First-principles data

We ran PBEsol on r2SCAN+rVV10 geometries on the TiN/AlN/TiN stack in short circuit ((0001)-oriented wurtzite film, Ti-terminated (111) electrodes) (8 cation planes thick, rock-salt TiN strained to fit the film, abrupt single-domain model, with 2/3 N added for each outermost cation at its top interface, at the bottom electrode) (remark: the same calculation in r2SCAN+rVV10 missed its lab check; an electrode reconstructed; includes any change in the interface's bonding) and found that its change in the interfacial barrier EC − EF on ferroelectric switching (P away from minus toward the electrode) is -0.30 eV. When a C–Sb defect pair (C(i)–Sb(Si)) in silicon (M_tot = 1 μ_B at q = 0, M_tot = 0 μ_B at q = -1) is calculated with HSE06 (remark: such energies were too low in their lab check), the vertical electron photoionization energy of the defect in charge state -1 is 0.28 eV and the vertical transition energy for radiative hole capture, initial charge state -1 is 0.86 eV. We ran r2SCAN on B substituting for Si at the coincidence interface of Pnma NiSi(010) with Ta-terminated WC-type TaN(0001) (one solute atom per 1.42 nm², matched at 5:19 surface cells, rotated by 7.4°, TaN strained by 3.5% and -3%) (remark: not checked against measurements; an idealized interface, with no sites tried inside the TaN; the host has moments that may be an artifact; the conductor would break within itself first) and found that its surface segregation energy from a substitutional site in bulk NiSi to the TaN fracture surface (negative if favorable) is -0.99 eV. When interstitial Si in GaAlSb2 [P-4m2] (an ordered alloy) is calculated with r2SCAN+rVV10, the Si–Ga nearest-neighbour bond length for charge 0 is 2.34 Å and the Si–Ga nearest-neighbour bond length for charge -1 is 2.36 Å. When a vacancy–Zr defect pair (V(Al)–Zr(Al)) in aluminum nitride (charge 0, spin 1, about Cs symmetry, nucleus: N with 3 Al at 1.87 to 1.89 Å, with the most spin, mean of 2 alike) is calculated with DD-PBE0 on HSE06 geometries, the isotropic part of the nitrogen-14 hyperfine tensor is 14.0 MHz, the nitrogen-14 anisotropic hyperfine parameter (A∥ − a)/2 is 18.9 MHz, the ¹⁴N quadrupole coupling constant e²qQ/h is 5.59 MHz and the spin-up minus spin-down electron count in the atom's Voronoi cell is 0.841 electrons. When an O atom (bonded to 1 In and 2 Ga at 1.90 to 2.18 Å) in a-InGaZnO (In:Ga:Zn = 1:4:1) (defect-free, melt-quenched sample 5) is calculated with r2SCAN (remark: such values missed their lab check; a learned potential made the glass), the ¹⁷O quadrupole coupling constant (C_Q) is 4.40 MHz and the quadrupolar asymmetry parameter ηQ is 0.81. When solution-phase Si–Cl scission by HF (halogen-etched silicon model cluster Si(SiH3)3–Cl, water as solvent) (4 additional explicit H₂O, etchant at 1 mol L⁻¹, alternative pathway (direct, no adduct) rather than the lowest found) is calculated with ωB97M-V/C-PCM//B3LYP-D4 (remark: this method missed its lab check), the Gibbs energy of activation at 25 °C taken as the largest increase from the reactants or any preceding minimum is 45.6 kJ mol⁻¹. We ran r2SCAN ΔSCF on a Hf atom (bonded to 6 O at 2.01 to 2.31 Å and 1 F at 2.08 Å; bonded to the added F; 2.7 Å into the orthorhombic Hf0.5Zr0.5O2 from the electrode's outer plane that the polarization points towards) at F on O's site (3.8 Å into the orthorhombic Hf0.5Zr0.5O2 from the electrode's outer plane that the polarization points towards) in a stack of orthorhombic Hf0.5Zr0.5O2 between TiN(111) electrodes with 5.6 more O per nm² (remark: atoms' shifts narrowly missed their lab check; one small model of the interface; the oxide has a head-to-head domain wall; a final state screened by an electron from the metal, up to 1 eV under the poorly screened one; the oxide's binding energies are probably too high) and found that its Hf 4f binding energy relative to gas-phase HfF4 (solid referenced to the Fermi level, gas to the vacuum level) is -8.21 eV. When a Ga atom (bonded to 4 O; 3.48 Å from the defect) at an O vacancy holding one H (charge +1; as H on metal; the missing O was bonded to 2 In and 2 Zn; nearest metals Zn at 2.0 Å, In at 2.1 Å, In at 2.4 Å, Zn at 2.5 Å and Zn at 3.5 Å) in amorphous In-Ga-Zn oxide (In:Ga:Zn = 2:1:3) is calculated with LAK on r2SCAN geometries (remark: such values missed their lab check; a learned potential made the glass), the ⁷¹Ga NMR quadrupolar coupling parameter C_Q is 14.4 MHz. We ran RPBE//rev-vdW-DF2 on the HCl* → Cl* + H* elementary step on the (110) facet of Mo3Si (Si termination, 11.8 N/nm² precoverage) (in-plane cell area 1.35 nm²) (remark: the layer has a lower arrangement that the search missed; the surface itself rearranges; counts from the reactant's rearranged layer; the top may be too high, as its layer is in a higher form than the reactant's; may include a further rebuilding of the surface; the barrier may be far too high, as the top wasn't joined to the reactant; any barrier to entering the layer is left out; no saddle, as the path falls straight to the products) and found that its E_max(proposed path) − E(gas-phase reactant) is 0.52 eV. When an H atom (neighbours Ga at 1.66 Å (which has 4 O), Ga at 1.99 Å (4 O); nearest O at 2.37 and 2.43 Å) at an O vacancy holding one H (charge 0; as H on metal; the missing O was bonded to 4 Ga; nearest metals Ga at 1.9 Å, Ga at 2.1 Å, Ga at 2.5 Å, Ga at 2.5 Å and Ga at 2.6 Å) in amorphous InGaO_x (In/Ga = 1/5) is calculated with HSE06 on r2SCAN geometries (remark: not checked against measurements; a learned potential made the glass; it may ionize in a larger cell; this form is never the stable one in HSE06), the ¹H isotropic hyperfine parameter a is 90 MHz, the smallest-magnitude eigenvalue of the ¹H hyperfine matrix is 86.0 MHz, the ¹H hyperfine interaction along the principal axis of second-strongest coupling is 87.0 MHz and the principal value of A(¹H) with the largest magnitude is 96.0 MHz. We ran RPBE on rescaled r2SCAN geometries on the substitutional-interstitial Cu-O pair (Cu on the Ru site) in ruthenium metal [P63/mmc, hexagonal] (96-site cell, d_pair = 3.10 Å, 2 host neighbors in common, CN(O–Ru) = 4) (remark: not checked against measurements; the interaction reaches far, so further shells and periodic images may matter) and found that its binding energy (positive for attraction) is 0.134 eV. When a knocked-on oxygen atom in silicon dioxide (α-quartz type, 2-fold Si coordination, 180 atoms per supercell, 0 K, knock-on about 3° off [10-10], at 28° to the vector to a bonded atom, aimed 0.8 Å wide of the Si atom 1.4 Å downrange) is calculated with r2SCAN molecular dynamics, the maximum PKA displacement at a recoil energy of 32.6 eV is 2.85 Å, the maximum PKA displacement at a recoil energy of 35.7 eV is 3.40 Å, the maximum PKA displacement at a recoil energy of 39.1 eV is 4.55 Å and the maximum PKA displacement at a recoil energy of 42.8 eV is 5.18 Å. When a Cl–As defect pair (Cl(C)–As(Si)) in 4H-silicon carbide [P63mc, hexagonal] (4H polytype, charge -1, spin 1/2, on the hexagonal site of C and the hexagonal site of Si, about C1 symmetry, nucleus: Si with 4 C at 1.88 to 1.89 Å, 2.67 Å from the atom with the most spin) is calculated with DD-PBE0 on HSE06 geometries (remark: the isotropic part lacks core polarization), the isotropic HFCC of ²⁹Si is -27.4 MHz and the axial component b of the ²⁹Si hyperfine tensor (A∥ = a + 2b) is -1.41 MHz. When the gas-phase reaction Sc(OMe)3 + NH3 → Sc(NH2)(OMe)2 + MeOH is calculated with transition-state theory on ωB97M-V//PBE0-D3(BJ) (remark: not checked against measurements; the saddle lies below the separated products; the reactants first form a complex; the barrier from the reactants' complex may be much higher), the log10(k_obs/s⁻¹) under pseudo-first-order conditions, 100 Pa co-reactant, 200 °C is 0.0. We ran PBEsol on an isolated Sn adatom at the B-type step (triangular microfacet) on Ti(0001) (remark: the same calculation in r2SCAN+rVV10 missed its lab check on barriers; the adatom is metastable, as it's lower once it enters or rearranges the surface; the program warned about an electronic state) and found that its activation energy for adatom hopping on the upper terrace is 0.131 eV, its step-edge (Ehrlich–Schwoebel) barrier for interlayer hopping, descent saddle minus terrace saddle is 1.003 eV and its Schwoebel barrier for exchange at the step edge (descent saddle less terrace saddle) is 0.002 eV. We ran HSE06 on F on the O site (F(O)) in hafnon (hafnium orthosilicate) (M_tot = 1 μ_B at q = 0, M_tot = 0 μ_B at q = -1) (remark: one charge is never the lowest (negative U)) and found that its mass-weighted structural difference ΔQ = (Σ mi ΔR_i²)^½ between charge states 0 and -1 is 2.48 amu^½ Å and its largest atomic displacement between the 0 and -1 charge states is 0.18 Å. We ran r2SCAN+rVV10 on a supported Sb_4 cluster on a single layer of MoTe2 (lowest-energy 3D or upright configuration) and found that its smallest Sb-Sb separation within the cluster is 2.82 Å, its shortest interatomic distance to Te in the surface is 4.00 Å, its cluster net charge from Bader analysis is 0.04 e, its sum of the Hirshfeld spin moments of the cluster atoms is 0.0 Bohr magnetons and its adhesion energy relative to the free cluster frozen in its supported geometry (positive = bound) is 0.59 eV. We ran harmonic transition-state theory on r2SCAN+rVV10//rev-vdW-DF2 on the reaction Al(N(CH3)2)(Me-amd)* → Al(N(CH3)2)* + Me-amd* on Al-terminated Ni2Al3(10-11) (Me-amd: N,N'-dimethylacetamidinate) (remark: the same calculation in rev-vdW-DF2 missed its lab check on barriers) and found that its log10 kf(200 °C) in s⁻¹ is 4.6, its log10 kf(300 °C) in s⁻¹ is 6.2, its log10 kf(400 °C) in s⁻¹ is 7.3 and its base-10 logarithm of the per-site reverse rate constant in s⁻¹ at 300 °C and unit coverages is 3.9. When a single Ge adatom on bare tetragonal W2N(001), of the β-Mo2N type is calculated with transition-state theory on RPBE with rev-vdW-DF2's prefactor (remark: the same calculation in r2SCAN+rVV10 missed its lab check on barriers; the surface is metastable, as it has a lower form), the site-to-site jump frequency per path along the easiest direction at 25 °C is 2e-11 s⁻¹, the site-to-site jump frequency per path along the easiest direction at 100 °C is 9.7e-07 s⁻¹, the site-to-site jump frequency per path along the easiest direction at 250 °C is 0.22 s⁻¹ and the site-to-site jump frequency per path along the easiest direction at 400 °C is 200 s⁻¹. When ScPtGa [Pnma, orthorhombic] is calculated with RPBE + Boltzmann transport (remark: the same calculation in r2SCAN missed its lab check), the phonon-limited electron mean free path at 295 K along the a axis, calculated as ρλ divided by the phonon-limited resistivity is 4.30 nm, the phonon-limited electron mean free path at 295 K along the b axis, calculated as ρλ divided by the phonon-limited resistivity is 4.68 nm, the electron mean free path in the c direction at 295 K, as the ρλ product over the electron-phonon resistivity is 5.13 nm, the current-weighted electron MFP along a at 295 K is 4.86 nm, the electron mean free path along [010], weighted by contribution to the current, at 295 K is 5.11 nm and the current-weighted electron MFP along c at 295 K is 5.85 nm. We ran r2SCAN+rVV10 on polar orthorhombic ZrO2 (space group Pca2_1) with 3.12% of the cations replaced by Al and 3.12% by V (zero stress, one Zr30AlVO64 special quasirandom structure (SQS)) and found that its volume per cation site is 33.79 Å3 and its mean polar displacement of the anions from their fluorite sites is 0.246 Å. When Ga on the In site (Ga(In)) in indium(III) arsenide (neutral charge state) is calculated with r2SCAN + T-matrix (remark: not checked against measurements; the host's gap nearly or wholly closes in this functional), the lowest frequency of resonant phonon scattering, identified from phase shifts, sharp or broad is 2.4 THz. We ran HSE06 on vanadium (V, which isn't a vacancy) on Ga's site in beta-Ga2O3 [C2/m] (charge +1, spin 1/2, on the Ga site with 6 O at a mean 2.00 Å, about Cs symmetry, nucleus: O with 1 V at 1.87 Å and 2 Ga at 1.89 Å, 1.87 Å from the atom with the most spin) and found that its net p-electron spin within the atom's projector augmented-wave sphere is -0.024 electrons.